r2SCAN+U, harmonic run on Cu1 F6 Ni1 in R-3 finished: mean phonon frequency by r2SCAN+U = 307 cm⁻¹, top of the phonon spectrum by r2SCAN+U = 615 cm⁻¹, zero-point energy by r2SCAN+U = 57.1 meV per atom
r2SCAN+U, harmonic run on Ca4 Mn3 O10 in Pbca finished: mean phonon frequency by r2SCAN+U = 359 cm⁻¹, top of the phonon spectrum by r2SCAN+U = 803 cm⁻¹, zero-point energy by r2SCAN+U = 66.8 meV per atom